Computed values

Q: What does PET-OMAD-S (machine-learned potential) give for cubic CdTe (under uniaxial strain of +2.4% in the [111] direction)?
A: The strain energy is 3.073 meV atom⁻¹ and the uniaxial stress σ (positive in tension) is 1.222 GPa.

Task: estimate the CHGNet 0.3.0 (machine-learned potential) result for trigonal ordered In0.75Ga0.25N [P3m1, #156] (+3.6% biaxial strain parallel to (10-10), zero out-of-plane strain).
Answer: strain energy 28.72 meV atom⁻¹ and mean in-plane stress σ_∥ (positive = tensile) 7.729 GPa

Q: What does PBE0+D3(BJ)-ATM give for monoclinic ordered Al0.5Ga0.5VSe4 [C2, #5] ((001) in-plane biaxial strain of -0.75%) (remark: doubtful: it includes the strain energy of another functional's geometry)?
A: The strain energy is 0.794 meV atom⁻¹.

Q: What does MACE-MPA-0 (machine-learned potential) give for monoclinic ordered In0.5Ga0.5N [Cm, #8] (applied [100]–[010] shear of +5.4%)?
A: The strain energy is 7.072 meV atom⁻¹ and the shearing stress (τ) is 3.091 GPa.

Q: What does PBE+D2 give for trigonal TiO2 [P3221, #154] (+1.6% biaxial strain parallel to (0001), zero out-of-plane strain)?
A: The strain energy is 4.379 meV atom⁻¹ and the mean in-plane stress σ_∥ (positive = tensile) is 2.466 GPa.

Task: estimate the PET-OMat-S (machine-learned potential) result for Be5Pd [F-43m] (+0.5% biaxial strain in the (110) plane).
Answer: strain energy 0.477 meV atom⁻¹ and mean in-plane stress σ_∥ (positive = tensile) 1.705 GPa

Q: What does r2SCAN+D3(BJ) give for trigonal MoNbS4 [P-3m1, #164] (+1.6% biaxial strain parallel to (0001), zero out-of-plane strain)?
A: The strain energy is 7.564 meV atom⁻¹ and the mean in-plane stress σ_∥ (positive = tensile) is 4.114 GPa.

Task: estimate the PET-OMAD-S (machine-learned potential) result for 6H-Ta2Ba4O9 [P63/m, #176] ((0001) in-plane biaxial strain of +2.4%).
Answer: strain energy 9.167 meV atom⁻¹ and mean in-plane stress σ_∥ (positive = tensile) 3.432 GPa

Q: What does GGA-PBEsol give for monoclinic ordered RuGe0.5Si0.5 [P21, #4] ((001) in-plane biaxial strain of +1.5%)?
A: The strain energy is 5.039 meV atom⁻¹ and the mean in-plane stress σ_∥ (positive = tensile) is 3.936 GPa.

Q: What does GGA-PBEsol give for orthorhombic Mg3PAs [Cmme, #67] ((100) in-plane biaxial strain of -3%)?
A: The strain energy is 16.16 meV atom⁻¹ and the mean in-plane stress σ_∥ (positive = tensile) is -3.934 GPa.

Task: estimate the PET-OMat-S (machine-learned potential) result for Al2B3N5 [Cm] (-1.5% biaxial strain in the (001) plane).
Answer: strain energy 6.520 meV atom⁻¹ and mean in-plane stress σ_∥ (positive = tensile) -8.008 GPa

Task: estimate the GGA-PBE result for rhombohedral ordered GaAs0.4Sb0.6 [R3m, #160] (under uniaxial strain of -1.5% in the [0001] direction).
Answer: strain energy 1.963 meV atom⁻¹ and uniaxial stress σ (positive in tension) -1.427 GPa

Q: What does r²SCAN give for orthorhombic ZnSiN2 [Pna21, #33] ((010) in-plane biaxial strain of +1.6%)?
A: The strain energy is 6.799 meV atom⁻¹ and the mean in-plane stress σ_∥ (positive = tensile) is 6.716 GPa.

Task: estimate the GGA-PBE result for tetragonal ordered In0.125Ga0.75Al0.125N [P-42m, #111] ((001) in-plane biaxial strain of +2.4%).
Answer: strain energy 8.932 meV atom⁻¹ and mean in-plane stress σ_∥ (positive = tensile) 5.102 GPa

Q: What does GGA-PBE give for A15 Mo3Pt [Pm-3n] (+2% biaxial strain in the (111) plane, other dimensions held)?
A: The strain energy is 20.39 meV atom⁻¹ and the mean in-plane stress σ_∥ (positive = tensile) is 9.993 GPa.

Task: estimate the PET-MAD-S 1.6 (machine-learned potential) result for InGa2P3 [Imm2] (+2% biaxial strain in the (001) plane, other dimensions held).
Answer: strain energy 8.670 meV atom⁻¹ and mean in-plane stress σ_∥ (positive = tensile) 3.033 GPa

Q: What does EAM (force field) give for cubic Co4WTi [F-43m, #216] ((111) in-plane biaxial strain of +0.75%)?
A: The strain energy is 1.469 meV atom⁻¹ and the mean in-plane stress σ_∥ (positive = tensile) is 2.399 GPa.

Q: What does PET-OMat-S (machine-learned potential) give for orthorhombic NiPtCoFe [Pmmm, #47] (+2% biaxial strain parallel to (001), zero out-of-plane strain)?
A: The strain energy is 12.47 meV atom⁻¹ and the mean in-plane stress σ_∥ (positive = tensile) is 7.675 GPa.

Task: estimate the rev-vdW-DF2 result for a two-dimensional crystal of ordered W0.5Mo0.5S2 (ε_biax = +1.5% in plane).
Answer: strain energy 7.042 meV atom⁻¹ and average in-plane stress (tensile positive) 2.503 N/m

Task: estimate the PET-OMAD-S (machine-learned potential) result for monoclinic ordered W0.25Mo0.75N [C2/m, #12] ((001) in-plane biaxial strain of +0.75%).
Answer: strain energy 2.424 meV atom⁻¹ and mean in-plane stress σ_∥ (positive = tensile) 5.156 GPa

Q: What does PET-MAD-S 1.6 (machine-learned potential) give for monoclinic Ru2PS2Br [P21, #4] ((001) in-plane biaxial strain of +2.25%)?
A: The strain energy is 17.47 meV atom⁻¹ and the mean in-plane stress σ_∥ (positive = tensile) is 7.208 GPa.

Q: What does PBE+D3(BJ) give for trigonal ordered In0.75Ga0.25Se [P3m1, #156] (+2% biaxial strain parallel to (10-10), zero out-of-plane strain)?
A: The strain energy is 4.085 meV atom⁻¹ and the mean in-plane stress σ_∥ (positive = tensile) is 1.098 GPa.

Task: estimate the DFT-LDA result for rhombohedral TiMg2GeO6 [R3, #146] (-3% biaxial strain parallel to (0001), zero out-of-plane strain).
Answer: strain energy 30.76 meV atom⁻¹ and mean in-plane stress σ_∥ (positive = tensile) -17.41 GPa

Task: estimate the DFT-LDA result for ZrTi3O8 [C2/m] (-2% biaxial strain in the (001) plane).
Answer: strain energy 8.382 meV atom⁻¹ and mean in-plane stress σ_∥ (positive = tensile) -6.204 GPa

Task: estimate the PET-OMat-S (machine-learned potential) result for hexagonal TaScC2 [P63/mmc, #194] ((11-20) in-plane biaxial strain of -0.5%).
Answer: strain energy 0.774 meV atom⁻¹ and mean in-plane stress σ_∥ (positive = tensile) -2.144 GPa

Task: estimate the rigid-ion Morse (force field) result for monoclinic Zn2MgO3 [C2/m, #12] (under uniaxial strain of +1.6% in the [100] direction).
Answer: strain energy 2.027 meV atom⁻¹ and uniaxial stress σ (positive in tension) 4.396 GPa

Task: estimate the MACE-MPA-0 (machine-learned potential) result for triclinic GaScGeSiO7 [P1, #1] (-3% biaxial strain parallel to (001), zero out-of-plane strain).
Answer: strain energy 21.98 meV atom⁻¹ and mean in-plane stress σ_∥ (positive = tensile) -10.63 GPa

Q: What does SCAN give for orthorhombic TiZrMgO5 [Amm2, #38] (applied [100]–[010] shear of +1.5%)?
A: The strain energy is 0.720 meV atom⁻¹ and the shearing stress (τ) is 1.231 GPa.

Q: What does GGA-PBE give for cubic Co3Te4 [Fd-3m, #227] ((001) in-plane biaxial strain of +2%) (remark: doubtful)?
A: The strain energy is 5.942 meV atom⁻¹.

Q: What does GGA-PBEsol give for Mg2ZnO3 [I4/mmm] (-0.8% uniaxial strain along [100])?
A: The strain energy is 0.581 meV atom⁻¹ and the uniaxial stress σ (positive in tension) is -2.231 GPa.

Task: estimate the RPBE result for orthorhombic PdRuGe2 [Pmn21, #31] ((100) in-plane biaxial strain of +0.75%).
Answer: strain energy 1.423 meV atom⁻¹ and mean in-plane stress σ_∥ (positive = tensile) 1.957 GPa

Task: estimate the PET-OMAD-S (machine-learned potential) result for trigonal Ge7Si5 [P3m1, #156] ((10-10) in-plane biaxial strain of +1.5%).
Answer: strain energy 4.691 meV atom⁻¹ and mean in-plane stress σ_∥ (positive = tensile) 2.294 GPa